Computed values

Calculations on the activated complex [V(N(CH₃)₂)4·SiH₄]‡ of the gas-phase silylation to V(N(CH₃)₂)3(SiH₃) + HN(CH₃)₂ (doublet PES) with ωB97X-D3(BJ) yield a length of the forming H–N bond of 1.20 Å and a Mayer bond order (MBO) of the H–N bond being formed of 0.47.